DFT results

Crystal; Symmetry; Method; Orientationally averaged electronic relative permittivity εr,∞; Long-wavelength refractive index n∞ averaged over polarisation directions
ZnMoN₂; P6₃/mmc; SG4; 14.31; 3.783
BaCaAuO₂Cl; P2/m; DFT (PBEsol); 3.976; 1.994